Computed values

(010)-oriented GaAlN2 surface (Pna2_1, No. 33), film thickness 9.4 Å by DFT (PBEsol) → surface energy 2.15 J/m2
Zn2HgO3 (C2/m, No. 12) by DFT (PBEsol) → density 8.790 g/cm³, mean distance to the nearest neighbour 2.050 Å, mean distance from Zn to its 6 nearest neighbours 2.127 Å
Ag4AuSnBi2 (P-4m2, No. 115) by rMS-RPBEl → density of states within about 0.4 eV of the Fermi level 0.356 states/eV per atom
(100)-oriented CrCoPt2 surface (I4/mmm, No. 139), film thickness 3.7 Å by DFT (PBEsol) (remark: not the ground state) → net magnetic moment 1.05 μB/atom